DFT results

Hf4Nb2O13 in No. 46 | hybrid DFT (HSE06) | computed VBM–CBM gap: 3.56 eV
HgCdTe2 in I-42d | r2SCAN+rVV10 | volume: 34.7 Å3/atom
AgMnF3 in No. 194 | r2SCAN+U | ΔHf: -2.14 eV per atom
KZnSb in No. 129 | DFT-PBE | ΔHf: -0.37 eV per atom
SnAs2O7 in No. 5 | DFT (r2SCAN) | direction-averaged CLTE at 300 K (full QHA with r2SCAN): 3.2 ×10⁻⁶ K⁻¹ | fraction of the positive contribution to thermal expansion canceled by modes with negative Grüneisen parameters at 300 K (r2SCAN): 19 %
NdCd2 in Fd-3m | DFT-PBE | volume: 25.6 Å3/atom
sodium nickel dioxide (NaNiO2) in No. 122 | r2SCAN+U | density ρ: 3.72 g/cc | formation energy with respect to competing phases: 169 meV atom⁻¹ [measured: NaNiO2 (monoclinic low-temperature form, C2/m): density 4.72 g/cm³]
LiYTe2 in No. 166 | DD-r2SCANH with spin-orbit coupling | DD-r2SCANH minimum direct gap minus fundamental gap: 1.23 eV
tI-Na2ZnSn5 | DFT-PBE | ΔHf: -0.14 eV per atom
PbThF6 in No. 150 | r2SCAN+rVV10 | density ρ: 8.12 g/cc | formation energy with respect to competing phases: 1 meV atom⁻¹ | cohesive energy: 5.61 eV per atom
YMg2Si2 in No. 123 | DFT (r2SCAN) | density ρ: 3.19 g/cc | formation energy with respect to competing phases: 63 meV atom⁻¹ | cohesive energy: 3.80 eV per atom | DOS at the Fermi level: 0.31 per eV per atom
ScVRe in No. 74 | DFT (r2SCAN) | volume: 16.9 Å3/atom
CrAu in P4/mmm | DFT-PBE | largest atomic magnetic moment: 3.36 μ_B | magnetization: 0.00 T | magnitude of the spin polarization at the Fermi level: 0.0 % | min(E_non-FM) − EFM: -431 meV per magnetic atom
RbYbLuF6 in P3m1 | DFT (r2SCAN) | density ρ: 6.30 g/cc | formation energy with respect to competing phases: 75 meV atom⁻¹ | cohesive energy: 5.28 eV per atom
Ge4H9Br7 in No. 1 | r2SCAN+D4 | volume: 22.9 Å3/atom
Mn4Co4NiSn in No. 160 | DFT-PBE | total magnetic moment per atom: 1.80 μB/atom